Calculated properties

crystal	space group	system	method	remark	result	measured
CaLi2N6Na2Si2Sr2	Cm	-	HSEsol	-	formation energy from the elements -0.87 eV/atom	-
FeNiSn	Cmcm	-	r2SCAN meta-GGA	-	V/N 14.5 Å^3/atom	-
CuHo2Ni2	Immm	-	r2SCAN meta-GGA	-	formation energy from the elements -0.41 eV/atom	-
Pd11Se10	P4/mmm	-	GGA-PBEsol	-	density ρ 8.40 g/cm3; E_hull (compound itself excluded from the hull) 28 meV per atom; DOS at the Fermi level 0.54 per eV per atom	-
ilmenite-type MgSnO3	R-3	-	HSE06 hybrid DFT	-	calculated E_g^dir 4.73 eV; calculated band gap including spin-orbit coupling 4.51 eV	MgSnO3 (phase not stated): optical gap = 3.38 eV (film, direct allowed, spray-deposited from 1:1 Mg:Sn solution, annealed at 500 C, Tauc plot)
CaNdNiO6Ta	Pc	-	PBE0	4f levels left out	calculated band gap E_g 5.92 eV	-
ZrAs2O7 (zirconium pyroarsenate)	P2_1	-	r2SCAN meta-GGA	-	calculated band gap E_g 4.75 eV	-
Pt5Rh	P-3m1	-	r2SCAN meta-GGA	-	shear modulus of elasticity 65 GPa; modulus of elasticity 180 GPa	-
BaPo (barium polonide)	Fm-3m	(100) slab	the study of adsorption in HSE06 (starting from r2SCAN+rVV10's structures)	-	DFT-HSE06 adsorption energy of atomic oxygen 1.57 eV; DFT-HSE06 adsorption energy of atomic sulfur 0.34 eV; oxygen adsorption energy minus sulfur adsorption energy with the HSE06 hybrid functional 1.22 eV	-
AlAs2GaSe4Zn4	Pm	-	r2SCAN meta-GGA	-	E_b (hydrogenic acceptor) 95.3 meV; effective Bohr radius of a hydrogenic acceptor 6.4 Å; hydrogenic donor ionization energy E_D 15.6 meV; donor Bohr radius 44.8 Å; ε_static (point-charge screening) 10.3	-
BeCa15O20Zn4	P1	-	r2SCANh	-	formation energy from the elements -2.79 eV/atom	-
AlMnO16TaTi5	Cmm2	-	r2SCAN+U	-	bulk elastic modulus 234 GPa	-
Ir2NaNi8Si2Sr6Zn3	P-3m1	-	r2SCAN+rVV10	-	density ρ 5.73 g/cm3; E_hull (compound itself excluded from the hull) 42 meV per atom; atomisation energy per atom 4.00 eV/atom; DOS at the Fermi level 0.54 per eV per atom	-
ClFMn	Pmmn	-	r2SCAN+rVV10	-	formation energy from the elements -2.23 eV/atom	-
In4Ni7	P6_3/mmc	-	r2SCAN meta-GGA	-	density ρ 9.30 g/cm3; atomisation energy per atom 3.92 eV/atom; DOS at the Fermi level 0.504 per eV per atom	-
Mg11InSe8S4	P1	-	HSEsol	-	formation energy from the elements -1.35 eV/atom	-
IrZr	Pmma	(110) slab	r2SCAN meta-GGA	-	work function Φ 3.99 eV	-
Te4Th	P2_1/m	-	r2SCAN+rVV10	-	density ρ 6.43 g/cm3; atomisation energy per atom 4.13 eV/atom	-
CaGaTbTe4	Pnma	-	r2SCAN+rVV10	-	formation energy from the elements -1.26 eV/atom	-
Hf2N3Y	P-3m1	(10-11) slab	r2SCAN meta-GGA	-	surface formation energy 1.99 J m⁻²	-
O2RbTi	R-3m	-	r2SCAN meta-GGA	-	formation energy from the elements -2.49 eV/atom	-
Ca2Pd2Sb	P4/mbm	-	r2SCAN meta-GGA	-	net magnetic moment μ 0.00 μ_B/atom	-
Co8Mn4NbSb8Ta3	C2	-	the study of a magnetic slab (r2SCAN)	-	calculated surface band gap in the insulating spin channel 0.00 eV	-
Al2(CN2)3	C2/m	-	r2SCAN meta-GGA	-	density ρ 2.49 g/cm3; E_hull (compound itself excluded from the hull) 96 meV per atom; atomisation energy per atom 5.84 eV/atom	-
Ge4MgNi7O16	R-3m	(10-11) slab	r2SCAN meta-GGA	-	surface formation energy 1.81 J m⁻²	-
Sc4GaN3	P63/mmc	-	r2SCAN meta-GGA	-	formation energy from the elements -1.78 eV/atom	-
BiLi7Te2	I4/mmm	-	r2SCANh	-	calculated E_g^dir 2.43 eV; calculated band gap including spin-orbit coupling 1.53 eV; density ρ 4.01 g/cm3; E_hull (compound itself excluded from the hull) 18 meV per atom	-
Ca3Ni13Sr	R3m	-	r2SCAN, for its lowest face	-	γ_s 0.27 J m⁻²; WF 2.07 eV	-
AuBeCu2Zn	I4mm	-	r2SCAN meta-GGA	-	density ρ 10.68 g/cm3; DOS at the Fermi level 0.253 per eV per atom	-
BaZr4Ru2Bi2	P4/mmm	-	r2SCAN meta-GGA	-	density ρ 8.04 g/cm3; E_hull (compound itself excluded from the hull) 81 meV per atom; atomisation energy per atom 5.29 eV/atom; DOS at the Fermi level 0.61 per eV per atom	-
Ge8Hf7	P2_1	-	GGA-PBEsol	-	net magnetic moment μ 0.00 μ_B/atom	-
NSb3Th	P2_1/m	-	r2SCAN+rVV10	-	shear modulus of elasticity 29 GPa; modulus of elasticity 73 GPa	-